Calculated properties

* intermetallic YNi4Ga2Al (space group R-3m), (11-20) slab, 4.0-Å-thick slab: HISS N(E) within ~0.2 eV of E_F 0.494 states/eV per atom
* CoPt2Ni2Si4, (11-20) film, about 8 Å thick: DFT (LDA) N(E) within ~0.2 eV of E_F 0.648 states/eV per atom